DFT results

We ran r²SCAN on a freestanding 0.92 nm (111) film of CoSi2 (Fm-3m) (9 atomic planes, Si termination top and bottom, bulk-truncated d_12(Si–Co) = 0.77 Å, 300 K, I ∥ [10-1]) (remark: not checked against measurements) and found that its G_ball/W is 11.8 G₀/nm, its area-normalized ballistic conductance is 0.991 ×10¹⁵ S/m², its ballistic conductance per unit area normalised by its bulk value is 1.24 and its conductivity relative to bulk at the same constant relaxation time is 0.778.
When the reaction Si3H8(g) + H* → SiH3* + Si2H6(g) (exchange with a surface group; the two bonds swap partners) at a surface Ge atom on hydrogen-covered germanium (110) surface (1.36 nm² supercell) is calculated with rev-vdW-DF2//r²SCAN+rVV10 (remark: not checked against measurements; a lower path may exist), the surface reaction barrier from the adsorbed reactant, E_act is 1.98 eV, the relative energy of the transition state (zero = separated reactants) is 1.64 eV, the E_b,rev referenced to the adsorbed products is 2.19 eV and the energetic span δE, max(E_j − E_i) with state j after state i, desorption included is 1.98 eV.
We ran transition-state theory on optB88-vdW//r²SCAN+rVV10 on Mo(CO)6 adsorbed on a full inhibitor layer of 1,3-dimethylimidazol-2-ylidene (bound by IMe → IMe*; 0.9 per nm²) on amorphous Al2O3 with 7.2 OH per nm² (1.11 nm² cell, gas at 10 Pa) (remark: not checked against measurements; one patch of a glass that a learned potential made; the slab has a lower form; with estimated vibrations) and found that its log10 of the equilibrium fractional coverage by the intact molecule at 250 °C, ignoring reactions is -3.7.
When interstitial Ta in alpha-Si3N4 (P31c) is calculated with HSE06 (remark: a lower state may be missing; a further charge may be stable; this method missed its lab check), the highest thermodynamically stable charge state is 3 e.
We ran r²SCAN on W_Pt at the (111) intrinsic stacking fault in Pt (Fm-3m) and found that its net atomic charge of W from Bader analysis, site nearest the fault plane is 1.52 e, its distance between tungsten and its closest atom, for W on the site nearest the fault plane is 2.747 Å, its Bader charge of W far from the fault is 1.53 e, its W nearest-neighbour distance far from the fault plane is 2.732 Å and its relaxation volume at a bulk-like site far from the fault plane is -0.1 Å3.
When an O atom (bonded to 1 In and 3 Zn; 2.87 Å from the defect) at an O vacancy (charge 0; the missing O was bonded to 1 In and 2 Zn; nearest metals Zn at 1.6 Å, Zn at 1.7 Å, In at 1.9 Å, Zn at 3.0 Å and Zn at 3.0 Å) in amorphous multicomponent oxide with In, Ga and Zn cations in a mole ratio of 1:3:6 is calculated with LAK on r²SCAN geometries (remark: such values missed their lab check; a learned potential made the glass), the ¹⁷O quadrupole coupling C_Q (eQV_zz/h) is -2.78 MHz.
We ran r²SCAN on the Σ41 (910)[001] symmetric tilt grain boundary in fcc Ir (remark: not checked against measurements) and found that its work of decohesion to relaxed, pristine free surfaces is 4.68 J m⁻² and its ideal brittle fracture energy of the perfect lattice on the GB planes is 6.52 J m⁻².
We ran rev-vdW-DF2 on Mo(N(CH3)2)4 adsorbed on Mo(110) precovered with 11.4 Si per nm² (supercell area of 1.75 nm²) (remark: includes a transfer of charge that depends on the cell, and is probably overstated) and found that its length of the longest Mo-N bond within the adsorbed species is 1.95 Å and its C–N bond length in the adsorbate is 1.46 Å.